DFT results

Calculations on NH2NH/Ir(211) with 1.6 EtCp nm⁻² preadsorbed (lateral cell area: 1.82 nm²) with r2SCAN+rVV10//rev-vdW-DF2 (remark: the same calculation in rev-vdW-DF2 missed its lab check on clean surfaces; the clean surface's cell may differ in width) yield an adsorption energy relative to that on the clean surface (positive = destabilized) of 0.29 eV.

Calculations on the recoil ejection of S from the surface of bare zinc-blende ZnS(110) (kick along the outward normal to the S atom, which has 4 S-Zn bonds to the surface and lies 2.05 Å below the highest atom, 1.22 nm² cell at 0 K) with PBEsol on r2SCAN geometries (remark: not checked against measurements) yield an E_removal (neutral S to infinite separation, unrelaxed) of 7.47 eV.